Calculated properties

HfZrO4 (Pc), Ta on Hf's site, polar orthorhombic phase, Hf and Zr in alternate (001) planes, charge 0, spin 1/2, about C1 symmetry, nucleus: Ta with 7 O at 2.03 to 2.27 Å, part of the defect and with the most spin by DD-PBE0 on HSE06 geometries (remark: transition-metal guests' couplings missed their lab check; the orbital term is left out, and may be large; the isotropic part lacks core polarization) => axial ¹⁸¹Ta hyperfine coupling b (A∥ = a + 2b) -75.5 MHz
gas-phase dissociative ionization e⁻ + Mg(OH)(OtBu) → Mg(OtBu)⁺ (rearranged) + OH + 2 e⁻ by CCSD(T)//ωB97X-D3(BJ) (remark: not checked against measurements) => thermochemical threshold energy at 0 K 11.78 eV
an extra Rh atom in amorphous Al3O3N, charge -1, mean over cells' lowest sites by r2SCAN (remark: this method missed its lab check; a learned potential made the glass) => distance from Rh to its nearest atom 2.09 Å
wurtzite gallium nitride, Si–Mn complex (Si_Ga–Mn_Ga), charge +1, spin 2, about Cs symmetry, nucleus: Ga with 4 N at 1.93 to 1.95 Å, 3.23 Å from the atom with the most spin, mean of 2 alike by DD-PBE0 on HSE06 geometries => quadrupole coupling eQVzz/h of ⁶⁹Ga -2.41 MHz, net spin on the atom (in its Voronoi cell) 0.013 electrons
NH₂ adsorbate on RuSi(110) in the CsCl structure, terminated by both Ru and Si, carrying 10.3 preadsorbed Si per nm², A = 0.97 nm² by optB88-vdW//rev-vdW-DF2 (remark: the same calculation in rev-vdW-DF2 missed its lab check on clean surfaces) => formation energy (against NH3(g) and H2(g)) -0.71 eV, change in adsorption energy from the clean surface (positive if weaker) -0.36 eV
transition state of the gas-phase protolysis Ru(acac)3 + HI → Ru(acac)2I + Hacac, doublet path; Hacac: acetylacetone (enol), acac: acetylacetonate by ωB97X-D3(BJ) => magnitude of the imaginary frequency 103 cm-1, total Hirshfeld charge on the first reactant's atoms 0.33 e, net spin population on the first reactant's atoms 0.96
amorphous In-Zn oxide (In:Zn = 1:3), O atom (bonded to 2 In and 2 Zn; 3.39 Å from the defect) at an O vacancy holding one H (charge +1; as H on metal; the missing O was bonded to 3 In and 1 Zn; nearest metals In at 2.0 Å, In at 2.3 Å, Zn at 2.6 Å, In at 2.7 Å and In at 3.6 Å) by HSE06 on r2SCAN geometries (remark: such values missed their lab check; a learned potential made the glass) => quadrupole coupling C_Q of ¹⁷O 2.76 MHz
gas-phase dissociation InCl2(iPr-amd)⁺ → InCl(iPr-amd) + Cl⁺, iPr-amd: N,N'-diisopropylacetamidinato by ωB97M-V//ωB97X-D3(BJ) (remark: not checked against measurements) => dissociation energy at 0 K 9.22 eV
clean In₀.₅Ga₀.₅As(110), S atom (in F3S, which has no bond to the surface; bonded to 3 F) of reacted SF6 (split into F3S (with no bond to the surface), F (on In), F (on As) and F (on Ga)), at a coverage of 0.69/nm² by r2SCAN ΔSCF on r2SCAN+rVV10 geometries (remark: not checked against measurements; the alloy is an ordered stand-in; other products may be lower) => initial-state part of the S 2p3/2 shift (relative to S bonded to 6 F in gaseous SF6) -2.67 eV
amorphous In-Zn oxide (In:Zn = 1:2), O atom (neighbours Zn at 1.94 Å (which has 4 O), Zn at 1.97 Å (4 O), Zn at 2.00 Å (4 O), In at 2.24 Å (6 O)), defect-free, quenched sample 5, 1 eV broadening, energy scale calibrated to ZnO's measured peak by r2SCAN with a full core hole (remark: not checked against measurements; a learned potential made the glass) => peak cross-section of the O K-edge absorption (1st of 2 peaks) 1.05 Mb, peak cross-section of the O K-edge absorption (2nd of 2 peaks) 0.47 Mb
CH₂CCH₂ on Si-terminated IrSi(011) (cell axes b < a < c) pre-covered with 15.3 Si/nm², A = 1.57 nm² by rev-vdW-DF2 (remark: the surface itself rearranges; the layer is metastable) => net Bader charge on the adsorbate -2.39 e, work function change on adsorption -0.32 eV, highest harmonic wavenumber of the adsorbate 2953 cm-1
SnO2 (P42/mnm) with V on 4.17% of the Sn sites (1.1×10²¹ cm⁻³), periodic array of neutral dopants, at the undoped r2SCAN lattice, no spin-orbit coupling by HSE06 on r2SCAN geometries (remark: not checked against measurements; other states lie between the host-like edges) => calculated change in the band gap on doping (between the host-like band edges) 0.072 eV, calculated gap between the doped cell's filled and empty bands (at the sampled k-points) 2.828 eV
diamond cubic silicon (Fd-3m, cubic), Mn–B complex (Mnᵢ–B_Si), spin-polarized, total moment 5 μB at charge state +1 and 4 μB at charge state 0 by HISS (remark: such barriers missed their lab check, and real ones can be far lower) => Marcus capture barrier (electron capture at charge +1) 0.19 eV, classical capture barrier from the configuration-coordinate curves (hole capture at charge 0) 2.11 eV, Marcus capture barrier (hole capture at charge 0) 2.45 eV
amorphous In-Ga oxide (In:Ga = 1:2), O atom (neighbours Ga at 1.91 Å (which has 5 O), Ga at 1.93 Å (4 O), In at 2.21 Å (6 O), In at 2.35 Å (5 O); 2.06 Å from the defect) at an O vacancy (charge +2; the missing O was bonded to 1 In and 2 Ga; nearest metals In at 1.9 Å, Ga at 2.0 Å, Ga at 2.1 Å, In at 3.3 Å and In at 3.4 Å), 1 eV broadening, energy scale calibrated to ZnO's measured peak by LAK with a full core hole on r2SCAN geometries (remark: such values missed their lab check; a learned potential made the glass; includes a lasting rearrangement of the glass) => onset of the O K-edge absorption (where the cross-section reaches 0.25 Mb) 532.56 eV, centroid of the O K-edge absorption (over 528 to 548 eV) 538.59 eV, peak energy of the O K-edge absorption (1st of 2 peaks) 534.6 eV, peak energy of the O K-edge absorption (2nd of 2 peaks) 536.7 eV
cubic trinickel aluminide (Pm-3m, cubic), I bound to the Ni vacancy, 11 Ni and 1 Al neighbouring I, after migration of one Al from its own sublattice to that of Ni, energy to create the vacancy included, I supplied by HI liberating H₂, Ni removed to a pure Ni reservoir by RPBE on rescaled r2SCAN geometries (remark: not checked against measurements; run without spin, though r2SCAN would give the crystal moments) => solution energy (without zero-point energy) 3.11 eV, solution energy (with zero-point energy from r2SCAN) 3.13 eV
O vacancy with added H and F near the interface of GeO2 on Ge(001), within non-crystalline GeO₂, 0.4 Å from interface no. 1 by HISS (remark: one site in one model; shallow levels aren't counted) => stable charge with the Fermi level at the VBM of Ge 2 e, stable charge with the Fermi level at the CBM of Ge 0.00 e